Computed values

Within r2SCAN, SrNiCu (P-6m2) is found to have a mean Bader charge (Sr) of 1.33 e, a mean Bader charge (Ni) of -0.70 e and a mean Bader charge (Cu) of -0.63 e.
Within r2SCAN, Ti2Ni-type Hf2Rh is found to have a mean Bader charge (Hf) of 1.15 e and a mean Bader charge (Rh) of -2.29 e.
monoclinic CaZnGa (C2/m) was studied in r2SCAN, where its mean Bader charge (Ca) equals 1.35 e, its mean Bader charge (Zn) equals -0.56 e and its mean Bader charge (Ga) equals -0.79 e.
Within r2SCAN, orthorhombic HfTi2P (Cmcm) is found to have a mean Bader charge (Hf) of 0.72 e, a mean Bader charge (Ti) of 0.72 e and a mean Bader charge (P) of -2.15 e.
La2NiAu2 (C2/m) was studied in r2SCAN, where its mean Bader charge (La) equals 1.50 e, its mean Bader charge (Ni) equals -0.54 e and its mean Bader charge (Au) equals -1.24 e.
Within r²SCAN+rVV10, TlIn5Br6 (C2/m) is found to have a mean Bader charge (Tl) of 0.66 e, a mean Bader charge (In) of 0.72 e and a mean Bader charge (Br) of -0.71 e.
Ti5Rh4Au (Pmmm) was studied in r2SCAN, where its mean Bader charge (Ti) equals 1.40 e, its mean Bader charge (Rh) equals -1.44 e and its mean Bader charge (Au) equals -1.25 e.
Sr2Pt4InAl3 (P-4m2) was studied in r2SCAN, where its mean Bader charge (Sr) equals 1.43 e, its mean Bader charge (Pt) equals -2.17 e, its mean Bader charge (In) equals 0.48 e and its mean Bader charge (Al) equals 1.77 e.